DFT results

| crystal | space group | theory | remark | result |
|---|---|---|---|---|
| Rb2PbCl4 | Pbam | r²SCAN+rVV10 | - | m_e* 0.92 m_0 |
| K2SrNpF8 | Pmmm | r²SCAN shifted to the HSE06 gap | - | zero-frequency electronic refractive index 1.47; electronic contribution to the dielectric constant 2.16; index of refraction n for 589 nm light 1.48; long-wavelength birefringence 0.014; refractive-index anisotropy at 589 nm 0.015; Abbe number 82 |
| anti-ThCr2Si2-type Dy2BiO2 | - | r2SCAN meta-GGA | - | modulus of rigidity (G) 37.5 GPa; Young's modulus (Y) 96.9 GPa; Poisson's ratio ν 0.29; ρ_calc 9.39 g cm⁻³; modulus of hydrostatic compression 76.9 GPa; elastic anisotropy (universal index) 0.92 |
| VZn2Ga | P4/mmm | r2SCAN meta-GGA | metallic, and in good metals electrons carry most of the heat | Wiedemann–Franz electronic thermal conductivity at 300 K 86 W/(m K); B/G 1.36; longitudinal wave velocity 5.42 km/s; transverse wave speed c_T 3.30 km/s; Debye velocity 3.64 km/s; Debye temperature T_D 452 K; minimum lattice thermal conductivity κ_min 1.2 W/(m K) |